Computed values

[HSE06-D3(BJ)//r2SCAN+rVV10] α-cristobalite SiO2(101) surface with a single-silanol density of 4.9 nm⁻², reaction O-Hf(NEtMe)3* + H2 → O-HfH(NEtMe)2* + HNEtMe (co-reactant's ligand exchange; following O-H* + Hf(NEtMe)4 → O-Hf(NEtMe)3* + HNEtMe; the grafted Hf is bonded to one O and one OH of the surface), 1.63 nm² cell (remark: not checked against measurements): precursor-state adsorption energy before reaction (negative = bound) = -0.11 eV, energy of the separated products relative to the separated reactants = 0.96 eV, reaction energy ΔE, separated reactants → separated products, at the most favorable site found = 0.82 eV, E_rxn with the gaseous product still adsorbed, relative to the separated reactants = 0.24 eV, desorption energy of the gaseous product = 0.71 eV
[rev-vdW-DF2//r2SCAN+rVV10] one-OH-one-H-per-dimer Si(100)-(2×1) with all OH on the same side of the row, etch step (*Si)2(*SiH)Si(OH) + H2O(g) → (*Si)(*SiH)Si(OH)2 + *SiH (H2O breaking the Si-Si back bond), 1.18 nm² cell (remark: not checked against measurements): adsorption energy of the unreacted molecule (negative = exothermic) = -0.65 eV, energy change from the separated reactants to the product = -0.50 eV